DFT results

Calculations on Si2Cl6 on Co/Si-terminated CoSi(100) + 2.6 Me-amd/nm² precoverage (1.56 nm² cell, Me-amd: N,N'-dimethylacetamidinate) with RPBE//rev-vdW-DF2 (remark: the same calculation in rev-vdW-DF2 missed its lab check on clean surfaces) yield an adsorption energy (negative values indicate binding) of 2.10 eV.
With optB88-vdW//rev-vdW-DF2, we obtain for Ir(hfac)(CO)2 adsorbed on Ir(211) precovered with 5.5 H per nm² (1.82 nm² cell, hfac: hexafluoroacetylacetonate) (remark: the same calculation in rev-vdW-DF2 missed its lab check on clean surfaces) an adsorption energy (negative values indicate binding) of -2.79 eV.
With HSE06-D3//r2SCAN+rVV10, we obtain for AlMe2(OiPr) adsorbed on hydroxylated monoclinic HfO2(001), with 7.6 bridging OH per nm² (coverage 0.95 per nm², intact) (remark: not checked against measurements; counts from the monomer, though the vapour can be largely dimers) an E_ads (negative for stable adsorption) of -2.93 eV.
Calculations on Ru(acac)2(CO)2 adsorbed on Ru(0001) precovered with 15.7 Zn per nm² (1.59 nm² cell, acac: acetylacetonate) with RPBE//rev-vdW-DF2 (remark: the same calculation in rev-vdW-DF2 missed its lab check on clean surfaces) yield an adsorption energy (negative values indicate binding) of 0.30 eV.
Calculations on SiH3CH3 adsorbed on Si-terminated NiSi2(111) precovered with 1.7 PF3 per nm² (1.15 nm² cell) with RPBE//rev-vdW-DF2 (remark: the same calculation in rev-vdW-DF2 missed its lab check on clean surfaces) yield an adsorption energy (negative values indicate binding) of 0.14 eV and an adsorption energy penalty vs. the clean surface (positive = weaker binding) of 0.00 eV.
With RPBE//rev-vdW-DF2, we obtain for the RhCl3 adsorbate on the RhAl(110) slab with mixed Al–Rh termination and a pre-existing adlayer of 3.0 CH3CH(CH2)CH3 units per nm² (1.01 nm² cell) (remark: the same calculation in rev-vdW-DF2 missed its lab check on clean surfaces; the layer rearranges into a higher form than its reference, and a lower one may exist; an adsorbed state may be short-lived; it may split as it lands) an adsorption energy (negative values indicate binding) of -2.39 eV and an adsorption energy penalty vs. the clean surface (positive = weaker binding) of 0.62 eV.
Calculations on H2O adsorbed on Rh(111) precovered with 1.3 hfac per nm² (1.57 nm² cell, hfac: hexafluoroacetylacetonate) with rev-vdW-DF2 (remark: this method missed its lab check on clean surfaces) yield an adsorption energy (negative values indicate binding) of -1.05 eV.
Calculations on atomic N adsorbed on amorphous Si3N4 with 4.3 F and 4.3 NH per nm² (coverage 0.86 per nm²) with HSE06-D3//r2SCAN+rVV10 (remark: not checked against measurements; one small patch, and a learned potential made the glass; the surface is metastable, as it has a lower form; a bond of the surface opens) yield an E_ads (negative for stable adsorption) of -2.94 eV and an adsorption energy relative to ½ N2 of 1.96 eV.
Calculations on RuCp2 adsorbed on Ge(111), with one H on each top Ge atom (coverage 0.80 per nm², intact) with r2SCAN+rVV10 (remark: not checked against measurements) yield an E_ads (negative for stable adsorption) of -0.42 eV.
With rev-vdW-DF2//r2SCAN+rVV10, we obtain for CF2 adsorbate on the (110) face of fluorinated rutile GeO2, 5.6 terminal F/nm² and 5.6 bridging F/nm² (coverage 0.93 per nm², intact) (remark: not checked against measurements; depends on the slab's thickness; at best metastable, as a reacted form is lower in r2SCAN+rVV10) an E_ads (negative for stable adsorption) of -0.22 eV.
Calculations on MoO2I2 adsorbed on Mo(110) with a precoverage of 10.7 NH nm⁻² (1.12 nm² cell) with RPBE//rev-vdW-DF2 (remark: the same calculation in rev-vdW-DF2 missed its lab check on clean surfaces; the layer rearranges into a higher form than its reference, and a lower one may exist) yield an adsorption energy (negative values indicate binding) of -0.72 eV.
Calculations on α-cristobalite SiO2(101) with 4.9 Cl per nm² and adsorbed OH (coverage 0.61 per nm², intact) with r2SCAN+rVV10 (remark: not checked against measurements; at best metastable, as a reacted form is lower in r2SCAN+rVV10) yield an E_ads (negative for stable adsorption) of -0.44 eV.
With rev-vdW-DF2, we obtain for the CoCl2 adsorbate on the CoAl(110) slab with mixed Al–Co termination and a pre-existing adlayer of 5.5 C2H5 units per nm² (0.91 nm² cell) (remark: this method missed its lab check on clean surfaces; the layer rearranges into a higher form than its reference, and a lower one may exist; the search may have missed a lower arrangement of the layer) an adsorption energy (negative values indicate binding) of -1.86 eV.
With RPBE-D3//r2SCAN+rVV10, we obtain for BF3 on GaN(0001) terminated by a 3:1 mix of OH and H2O on the top Ga atoms (coverage 0.95 per nm², intact) (remark: not checked against measurements; the slab has an unscreened polarization field; the surface is metastable, as it has a lower form) an E_ads (negative for stable adsorption) of -0.89 eV.
Calculations on atomic I adsorbed on Si-terminated MnP-type RhSi(011) (axes b < a < c) precovered with 4.4 PF3 per nm² (1.58 nm² cell) with RPBE//rev-vdW-DF2 (remark: the same calculation in rev-vdW-DF2 missed its lab check on clean surfaces) yield an adsorption energy (negative values indicate binding) of -1.34 eV and an adsorption energy penalty vs. the clean surface (positive = weaker binding) of 0.57 eV.
Calculations on Cl2 adsorbed on fluorinated bixbyite Y2O3(111), with 3.1 bridging F per nm² (coverage 0.52 per nm², intact) with RPBE-D3//r2SCAN+rVV10 (remark: not checked against measurements; partly dissociated, with a bond stretched by over 18%; at best metastable, as a reacted form is lower in r2SCAN+rVV10) yield an E_ads (negative for stable adsorption) of -0.50 eV.
With RPBE-D3//r2SCAN+rVV10, we obtain for GeH4 on bare La2O3(0001) in its hexagonal polymorph (coverage 0.83 per nm², intact) (remark: not checked against measurements) an E_ads (negative for stable adsorption) of -0.27 eV.
With r2SCAN+rVV10, we obtain for EtSH adsorbed on diamond(111), with one H on each top C atom (coverage 1.14 per nm², intact) (remark: not checked against measurements) an E_ads (negative for stable adsorption) of -0.31 eV.
With HSE06-D3//r2SCAN+rVV10, we obtain for DMA/NiO(100), bare surface (coverage 0.73 per nm², intact) (remark: not checked against measurements; no Hubbard U) an E_ads (negative for stable adsorption) of -1.17 eV.
Calculations on acetic acid adsorbed on TiN(111), with a full layer of F in the places of the next N (coverage 1.08 per nm², intact) with vdW-DF2 (remark: not checked against measurements; an idealized termination) yield an E_ads (negative for stable adsorption) of -0.31 eV.
Calculations on GaMe3 adsorbed on AlN(10-10), with one F on each top Al and one H on each top N (coverage 1.08 per nm², intact) with rev-vdW-DF2//r2SCAN+rVV10 (remark: not checked against measurements) yield an E_ads (negative for stable adsorption) of -0.57 eV.
Calculations on Hacac adsorbed on Ni/Si-terminated NiSi(010) (axes b < a < c) (Hacac: acetylacetone (enol)) with r2SCAN+rVV10//rev-vdW-DF2 (remark: the same calculation in rev-vdW-DF2 missed its lab check) yield an adsorption energy (negative values indicate binding) of -2.78 eV and a formation energy E_f with respect to gaseous CH4, H2O and H2 of 3.24 eV.